Calculated properties

LAK on r2SCAN geometries run on low-density a-InGaZnO4 (ρ = 5.53 g/cm³), In atom (neighbours O at 2.11, 2.17, 2.18 and 2.27 Å; H at 1.81 Å; nearest metal Zn at 3.00 Å; 1.81 Å from the defect) at an O vacancy holding two H (charge 0; as two H on metals; the missing O was bonded to 4 In; nearest metals In at 2.1 Å, In at 2.3 Å, In at 2.3 Å, In at 2.5 Å and Zn at 3.5 Å) (remark: such values missed their lab check, which had only other elements; a learned potential made the glass; the structure isn't a minimum in HSE06) finished: ¹¹⁵In quadrupole coupling C_Q (eQV_zz/h) = 107 MHz, quadrupolar asymmetry parameter ηQ = 0.81